With PBE+D3(BJ), we obtain for a sheet of Ti2S3Se (Cm) (3 layers) a cleavage energy of 0.54 J/m². Calculations on PtNi3 (No. 12) with PBEsol yield a density of states within about 0.2 eV of the Fermi level of 1.633 states/eV per atom, a spin polarisation near the Fermi level of -73.85 % and a largest spin moment on one atom of 0.708 μB. With PBEsol, we obtain for a neutral zinc-site vacancy (VZn) (site 1 of 2) in MgCdZn2O4 (No. 156) (32-atom host supercell) (remark: doubtful: the moment doesn't fit the electron count, so bands are partly filled on this k-mesh) a calculated widest gap near the Fermi level of 0.631 eV and a calculated gap between filled and empty levels of 0.000 eV. With LDA, we obtain for an antimony substitutional on tellurium (SbTe) in In2Ga2Se3Te (No. 156) (1-in-4 replacement) (remark: doubtful) a net spin moment of the cell of 0.001 μB and a largest spin moment on one atom of 0.000 μB. Calculations on a (110)-oriented surface of SnHfO4 (No. 109) (d_slab = 9.7 Å) with revTPSS yield an ionization energy of 7.80 eV. With PBE, we obtain for the (110) surface of rock-salt ScN (Fm-3m) (11.2 Å film) a mean distance to the nearest neighbour of 2.170 Å, a distance between the film's outermost nuclei of 9.372 Å and a shortest distance between two atoms of 2.114 Å. Calculations on a sheet of BP (P63/mmc) (1 layer) with HSEsol yield an electron affinity of 4.10 eV. In the lab, BiOBr (P4/nmm) shows a = 3.915, c = 8.076 Å (tetragonal) and a density of 8.082 g/cm³ (tetragonal, 288 K). With PBE+D3(BJ), we obtain for tetragonal bismuth oxybromide a lattice constant a of 3.936 Å, a lattice constant c of 8.113 Å, a density of 8.055 g/cm³, a mean distance to the nearest neighbour of 2.620 Å and a mean distance from Br to its 18 nearest neighbours of 3.626 Å. Calculations on Al3InB2N6 (No. 1) with PBEsol yield a mean distance from B to its 4 nearest neighbours of 1.611 Å. With r2SCAN, we obtain for Cd2Ag2AsPO8 (No. 38) (remark: doubtful: it includes the strain energy of another functional's geometry) a formation energy of -1.47 eV per atom. With PBEsol, we obtain for an aluminum substitutional on tin (AlSn) in Mg2SnSiN4 (No. 82) (1-in-4 replacement) (remark: doubtful) a substitution energy of -1.03 eV. With PBE+D3(BJ), we obtain for a sheet of Al2TeSe (No. 160) (N = 2 layers) a calculated smallest direct gap of 1.771 eV. With LDA, we obtain for a sulfur substitutional on phosphorus (SP) (next to 4 Nb and 2 Ta) in TaNbP2 (No. 44) (in-plane biaxial strain of +0.5%, (010)-oriented ({100} in the tetragonal setting), 1 of 18 sites doped) a substitution energy of -0.54 eV. Calculations on a sheet of ZrPtSe4 with PBE yield an ionization energy of 4.84 eV. With r2SCAN, we obtain for a (010)-oriented surface of Ca2SnGe (No. 38) (d_slab = 7.0 Å) a density of states within about 0.2 eV of the Fermi level of 0.517 states/eV per atom. With r²SCAN+D3(BJ), we obtain for a (110)-oriented surface of chalcopyrite CaGeN2 (d_slab = 7.7 Å) an electron affinity of 2.33 eV.